Simulation summary

an independent-particle absorption spectrum (r²SCAN, shifted to G0W0's gap) gives Mg₁₉BeSe₂₀ (space group P3m1) (gap: G0W0, wavelength: 589, thickness: 500) a calculated height of the onset of absorption above the band gap of 1.79 eV, a refractive index at 589 nm of 2.39 and a birefringence at 589 nm of 0.016.

r2SCAN gives W₃SiC (space group Cmcm) a net magnetic moment of 0.00 μB per atom.

HSE06 predicts that Al₇Sn₂GeSiSb₇ (space group P3m1) has a calculated least direct gap of 0.68 eV.

HSE06 gives Li5Ag2CuMg4Ge4Te16 (space group P2) a calculated band gap of 1.58 eV.

r2SCAN gives chalcopyrite CuBSe₂ a lattice thermal conductivity in its best direction at 300 K by the Boltzmann equation in r2SCAN of 7.93 W/(m K).

r2SCAN gives Be2In2Si2O7 (space group Pc) a density of 3.58 g/cm³, an energy above competing phases of 110 meV/atom and a cohesive energy of 5.63 eV/atom.

r²SCAN+rVV10 predicts that Sc₃PbBiTe (space group P6₃mc) has a density of 7.06 g/cm³, an energy above competing phases of 42 meV/atom, a cohesive energy of 4.36 eV/atom and a states at Fermi level of 0.54 per eV per atom.

r²SCANh, of the electrons alone, at long wavelengths predicts that KBiNb₄O₄F₁₆ (space group Pnn2) has a refractive index of 1.568 and a birefringence of 0.177.

HSE06 predicts that Cs₃LiF₄ (space group R3̄c) has a calculated least direct gap of 7.31 eV.

r2SCAN gives Li₂BeSiS₄ (space group P4̄2c) a bulk modulus of 57 GPa.

r²SCAN+rVV10 gives Ga₄Te₃Se₃ (space group P1) an energy above competing phases of 19 meV/atom.

r2SCAN gives ErCoSi (space group Pnma) (remark: 4f moments left out) a largest atomic moment of 0.96 μB, a magnetisation of 0.00 T, a size of the spin polarisation at Fermi level of 0.00 % and a lead of parallel spins over the best other order of -27 meV per magnetic atom.

r2SCAN gives MgGaAlO₄ (space group Imma) a density of 4.55 g/cm³, an energy above competing phases of 18 meV/atom and a cohesive energy of 5.61 eV/atom.

r2SCAN predicts that YSc₇O₇ (space group F4̄3m) has a bulk modulus of 167 GPa.

r2SCAN gives Cu2CdGeSeS3 (space group Cm) a shear modulus of 28 GPa and a Young's modulus of 75 GPa.

HSE06 gives HfP₂O₇ (space group P2₁) a calculated least direct gap of 7.44 eV and a calculated band gap with spin-orbit coupling of 7.27 eV.

Boltzmann transport in two models of scattering (r²SCAN's bands fitted to HSE06's, with spin-orbit coupling) predicts that Sr₃Bi₂O (space group Pbam) (temperature: 300, bands: hse06, doping: 20) has a two-signed Seebeck coefficient at 300 K of 38 μV/K.

r²SCAN+U gives WMoO2(OH)2 (space group P-1) a density of 6.79 g/cm³ and an energy above competing phases of 96 meV/atom.

HSE06 gives Ba3In2O6 (space group I4/mmm) a net magnetic moment of 0.00 μB per atom.

r2SCAN predicts that ThSiO₄ (space group I4₁/a) (gap: HSE06, wavelength: 589, thickness: 500) has a calculated Kane energy of the transition across the least direct gap of 0.04 eV.

r2SCAN predicts that the HfIrSn (110) surface (space group F4̄3m) has a surface energy of 1.67 J/m².

phonons at Γ and the response to a field (r²SCAN) predicts that Rb₂BaPb₂UO₉ (space group P3̄c1) (temperature: 900, bands: hse06, carriers: electrons, doping: 19) has a static permittivity, as AMSET was given it of 19.4 and a polar phonon's effective energy of 52 meV.

HSE06 predicts that ZnBeS₂ (space group I4̄2d) (temperature: 300) has a lattice thermal conductivity along c at 300 K by the Boltzmann equation in HSE06 of 20.88 W/(m K).

r2SCAN gives the BaAg₂GeS₄ (001) surface (space group I4̄2m) (remark: may be polar) a surface energy of 0.73 J/m².

r2SCAN predicts that TiRe₅O₁₈ (space group P3̄m1) has a density of 6.63 g/cm³, an energy above competing phases of 20 meV/atom, a cohesive energy of 5.79 eV/atom and a states at Fermi level of 0.18 per eV per atom.

HSE06 gives CuIn2PSe2 (space group I-4m2) a calculated band gap of 0.78 eV.

r²SCAN+U gives Fe₂WO₆ (space group P4₂/mnm) a shear modulus of 101 GPa and a Young's modulus of 262 GPa.

r2SCAN gives Ag₂PbBi (space group P6̄m2) a volume of 25.6 Å³ per atom.

HSE06 predicts that spinel MgRh2O4 (space group Fd-3m) has a calculated least direct gap of 3.10 eV.

r²SCAN+DMFT at 600 K with no U on the anions, paramagnetic, from the conductivity under 0.5 eV gives HfTi3N5 (space group Cmcm) (double counting: following, bands: r2scan, kelvin: 600, wavelength: 5000) a plasma energy of the conductivity under 0.5 eV by DMFT of 2.90 eV.

Meep, on r²SCAN with the gap of HSE06 predicts that Pd₁₂O₆BrCl₁₁ (space group C2) (gap: HSE06, wavelength: 193, period: 100, width: 30, height: 150) has a wire-grid extinction ratio at 193 nm of 46.3 dB and a wire-grid transmittance at 193 nm of 28 %.

r2SCAN gives RbTlEr₄Ta₂W₄O₂₄ (space group P1̄) (remark: 4f levels left out) a calculated least direct gap of 4.54 eV.